According to r2SCAN+rVV10, LaCCl [No. 12] has a maximum plasma frequency over all directions of 4.79 eV, a root mean square Fermi velocity of 5.56 10⁵ m/s, a bulk resistivity times mean free path, ρ0λ of 26.3 10⁻¹⁶ Ω m², a best-axis resistivity scaling figure of merit ρ0 × λ of 13.8 10⁻¹⁶ Ω m² and a charge-current spin polarization Pj (majority spin positive) of 0.00 %.